When Cd6 In1 Sr2 (P3̄m1) (element: Sr) is calculated with r2SCAN, harmonic, the min ω_opt(Γ) (r2SCAN, < 0 if imaginary) is 53 cm-1, the maximum Γ-point phonon frequency ω_max (r²SCAN, no non-analytic term correction) is 137 cm-1, the r2SCAN frequency of the softest cell-doubling mode (imaginary shown as negative) is 7 cm-1 and the r²SCAN maximum phonon frequency ω_max is 141 cm-1.